Calculated properties

r²SCAN+U gives Mg3Co3(AsO4)4 (space group P21/c) a volume of 12.1 Å³/atom. DFT (r2SCAN) gives a neutral C vacancy (Vac_C) in titanium vanadium gallium carbide TiVGaC (space group P6_3mc, no. 186) (C-rich) a formation energy of 3.20 eV. DFT (r2SCAN) predicts that the beryllium tin oxide BeSn3O7 (space group P6_3, no. 173) has a formation energy of -1.96 eV/atom. DFT (r2SCAN) gives the (02-21) surface of Mg45Cd3N32 (space group R3) a surface energy of 1.20 J/m2.